Simulation summary

Within r2SCAN molecular dynamics, one impact of a neutral 15 eV He atom on W(100) without adsorbates (incident at 90° to the surface plane, undeflected path 1.63 and 1.06 Å from W atoms at the top and 1.5 Å below it, respectively, target temperature 0 K, depth increasing inward from the highest host atom) (remark: one trajectory, not a mean) is found to have a change in potential energy ΔU at t = 116.9 fs of 5.41 eV, a change in potential energy ΔU at t = 161.6 fs of 3.71 eV and a change in potential energy ΔU at t = 203.6 fs of 4.54 eV.
Within r2SCAN molecular dynamics, the recoil ejection of Si from the surface of hydrogen-terminated silicon (111) surface with one H on each topmost atom (kick along the outward normal to the Si atom, which has 4 Si-Si bonds to the surface and lies 2.26 Å below the highest atom, 1.15 nm² cell at 0 K, one trajectory after a recoil of 13.28 eV) is found to have a change in potential energy ΔU at t = 5.74 fs of 1.23 eV, a change in potential energy ΔU at t = 11.88 fs of 2.59 eV, a change in potential energy ΔU at t = 17.35 fs of 3.11 eV, a change in potential energy ΔU at t = 24.35 fs of 4.29 eV, a change in potential energy ΔU at t = 30.72 fs of 5.86 eV and a change in potential energy ΔU at t = 39.22 fs of 7.38 eV.
One impact of a neutral 14.3 eV Xe atom on bare Pt(111) (incident at 45° from the normal, on a line that passes 1.40 Å from Pt at the top and 1.12 Å from Pt at the top, slab at 0 K, depths below the host's highest atom, negative above it) was studied in r2SCAN molecular dynamics (remark: one trajectory, not a mean), where its change in potential energy ΔU at t = 89.9 fs equals 5.02 eV, its change in potential energy ΔU at t = 93.6 fs equals 5.41 eV, its change in potential energy ΔU at t = 130.5 fs equals 4.16 eV, its change in potential energy ΔU at t = 171.8 fs equals 3.70 eV, its change in potential energy ΔU at t = 232.2 fs equals 4.56 eV and its change in potential energy ΔU at t = 272.6 fs equals 3.96 eV.
Within r2SCAN molecular dynamics, one impact of a neutral 35 eV Ar atom on bare monoclinic HfO2(-111) (incident along the normal, aimed at a point 0.1 Å from the highest atom, which is O, on a line that passes 0.10 Å from O at the top and 1.82 Å from Hf 0.9 Å below the top, slab at 0 K, depths below the host's highest atom, negative above it) (remark: one trajectory, not a mean) is found to have a change in potential energy ΔU at t = 289.2 fs of 13.83 eV.